Calculated properties

With BEEF-vdW, we obtain for monoclinic Ti3Sc5As8 in #8 (remark: doubtful: it includes the strain energy of another functional's geometry) an energy of mixing from ScAs and TiAs in the P63/mmc structure of 36.19 meV/atom.